cubic Hf in Fm-3m, neutral C interstitial, 27-atom supercell, elemental reference states
functional: PET-OMat-S (machine-learned potential)
E_form: -2.16 eV

perovskite KMgF3 in Pm-3m, neutral vacant K site, 40-atom supercell, elemental reference states
functional: DFT-LDA
remark: doubtful
E_form: 7.34 eV

trigonal TiCuAl in P3m1, neutral vacant Ti site, 27-atom supercell, elemental reference states
functional: DFT-LDA
remark: doubtful: it includes the strain energy of another functional's geometry
E_form: 2.24 eV

monoclinic ordered Hf0.5Ti0.5MoSi2 in C2/m, neutral Mo antisite on the Ti site, 32-atom supercell, elemental reference states
functional: r2SCAN+D3(BJ)-ATM
remark: doubtful: it includes the strain energy of another functional's geometry
E_form: 0.99 eV

trigonal In3SbBi2 in P3m1, neutral vacant Bi site (site 1 of 2), 24-atom supercell, elemental reference states
functional: PW91
remark: doubtful: it includes the strain energy of another functional's geometry
E_form: 1.10 eV

ZrWN2 in P-6m2, neutral W vacancy, 32-atom cell, from the pure elements
functional: GGA-PBEsol
E_form: -1.03 eV

trigonal ordered HfS0.5SeTe0.5 in P3m1, neutral vacant S site, 24-atom supercell, elemental reference states
functional: PET-MAD-S 1.6 (machine-learned potential)
remark: doubtful: it includes the strain energy of another functional's geometry
E_form: 4.49 eV

tetragonal ThPt2Si2 in P4/nmm, neutral Th antisite on the Pt site (4-fold site), 30-atom supercell, elemental reference states
functional: r²SCAN
E_form: 4.24 eV

PtSe2, neutral Pt vacancy in a sheet, 36-atom cell, Se-rich
functional: PET-OMAD-S (machine-learned potential)
E_form: 2.26 eV

orthorhombic TiPdSi2 in Pmc21, neutral vacant Ti site, 32-atom supercell, elemental reference states
functional: optB88-vdW
remark: doubtful: it includes the strain energy of another functional's geometry
E_form: 1.30 eV

orthorhombic ordered W0.5Mo0.5S1.5Te0.5 in Imm2, neutral S antisite on the Te site, 24-atom supercell, elemental reference states
functional: DFT-LDA
remark: doubtful: it includes the strain energy of another functional's geometry
E_form: -1.41 eV

trigonal Ti2InN3 in P-3m1, neutral In antisite on the Ti site, 24-atom supercell, elemental reference states
functional: PET-OMat-S (machine-learned potential)
E_form: 5.44 eV

tetragonal NaZnAs in P4/nmm, neutral O interstitial, 24-atom supercell, elemental reference states
functional: GGA-PBEsol
E_form: -1.63 eV

rhombohedral ScZnGaO4 in R3m, neutral vacant Ga site, 28-atom supercell, elemental reference states
functional: MACE-MPA-0 (machine-learned potential)
E_form: 8.20 eV

orthorhombic SiSe2, neutral O interstitial, 36-atom simulation cell, Si-rich chemical potentials
functional: r2SCAN+D4
remark: doubtful: it includes the strain energy of another functional's geometry
E_form: -1.41 eV

triclinic HfCl4 in P-1, neutral vacant Cl site (2-fold site), 30-atom simulation cell, Cl-rich chemical potentials
functional: PET-OMat-S+D3(BJ) (machine-learned potential)
E_form: 3.74 eV

tetragonal Zn2SiO4 in I-42d, neutral vacant Zn site, 28-atom supercell, elemental reference states
functional: PET-OMat-S (machine-learned potential)
E_form: 6.14 eV

tetragonal Sr2H2ClBr in P4mm, neutral vacant H site, 24-atom supercell, elemental reference states
functional: PET-OMat-S (machine-learned potential)
E_form: 1.52 eV

trigonal ordered Si0.5Ge0.5 in P3m1, neutral vacant Ge site (site 1 of 3), biaxial ε∥ = +1.5% in (0001) ({111} in cubic indices), 24 atoms/cell, Ge-rich chemical potentials
functional: SevenNet-0 (machine-learned potential)
E_form: 2.27 eV

rhombohedral ordered Ga0.75Al0.25P0.25As0.75 in R3m, neutral P antisite on the As site (next to 1 Al and 3 Ga), 32-atom supercell, elemental reference states
functional: GGA-PBEsol
E_form: -0.18 eV

rhombohedral Hf3ZrCN3 in R3m, neutral Zr antisite on the Hf site (site 3 of 3), 32-atom supercell, elemental reference states
functional: PET-OMat-S (machine-learned potential)
E_form: 0.08 eV

Ga2NP in P3m1, neutral N vacancy (site 1 of 2), 32-atom cell, from the pure elements
functional: PET-OMat-S (machine-learned potential)
E_form: 2.17 eV

rhombohedral Ga7Te10 in R32, neutral vacant Te site (site 3 of 5), 34-atom simulation cell, Te-rich chemical potentials
functional: MACE-MPA-0+D3(BJ) (machine-learned potential)
E_form: 1.67 eV

RuIrCo in P3m1, neutral Ru vacancy, 27-atom cell, from the pure elements
functional: r²SCAN
remark: doubtful: it includes the strain energy of another functional's geometry
E_form: 1.48 eV

cubic LaScIr4 in F-43m, neutral vacant Sc site, 24-atom supercell, elemental reference states
functional: PET-OMAD-S (machine-learned potential)
E_form: 3.03 eV

InGa3Sb4 in P-4m2, neutral Ga-on-In antisite, 32-atom cell, from the pure elements
functional: revPBE+D3(BJ)
remark: doubtful: it includes the strain energy of another functional's geometry
E_form: -0.15 eV

monoclinic ordered In0.5Al0.5Se in Cm, neutral vacant Se site (site 1 of 6), 36-atom supercell, elemental reference states
functional: PBE+D3(BJ)
E_form: 3.25 eV

monoclinic ordered Cd0.2Zn0.8Se in Cm, neutral Cd antisite on the Zn site (site 2 of 4), 30-atom supercell, elemental reference states
functional: PET-OMat-S (machine-learned potential)
E_form: 0.23 eV

trigonal ordered Mo0.5W0.5S1.5Se0.5 in P3m1, neutral W antisite on the Mo site (next to 6 S), 36-atom supercell, elemental reference states
functional: r2SCAN+D3(BJ)
E_form: 0.20 eV

monoclinic YScN2 in Cm, neutral Sc antisite on the Y site (site 3 of 3), 36-atom supercell, elemental reference states
functional: DFT-LDA
remark: doubtful: it includes the strain energy of another functional's geometry
E_form: -0.26 eV

trigonal Hg2ZnS3 in P3m1, neutral vacant Zn site, 24-atom supercell, elemental reference states
functional: GGA-PBE
E_form: 3.34 eV

rhombohedral ordered Sn0.25Si0.25Ge0.5 in R3m, neutral vacant Sn site, 28-atom supercell, elemental reference states
functional: GGA-PBEsol
E_form: 1.80 eV